DFT results

W8V (I4/mmm, No. 139), (100) slab, 4.7 Å thick
functional: DFT-HSE06
work function: 3.85 eV

CoTi4 (I4/m, No. 87), (100) slab, 10.5 Å thick
functional: BLYP
work function: 3.31 eV

TiAlSiN (P63mc, No. 186), (11-20) slab, 5.7 Å thick
functional: DFT-r2SCAN
remark: doubtful: a label or description may not fit the structure that was computed
work function: 3.72 eV

Cu3AgPd2 (P4/mmm, No. 123), (101) slab, 11.4 Å thick
functional: DFT-PBEsol
work function: 4.70 eV

Au4AgSn, (010) film, about 13 Å thick (on the ordered crystal's own axes)
functional: DFT-r2SCAN
work function: 4.87 eV

TaTiSi, (100) slab, around 11 Å in thickness, indices relative to the ordered structure's axes, outermost Ti exchanged for Zr
functional: DFT-r2SCAN
work function: 3.93 eV

half-Heusler IrTaGe, (110) slab, 6.3 Å thick
functional: r²SCAN+D3(BJ)
work function: 4.44 eV

PtAg3, (11-20) film, about 8 Å thick ({110} on the underlying cubic axes), with Mg for the outermost Ag
functional: HSEsol
work function: 3.61 eV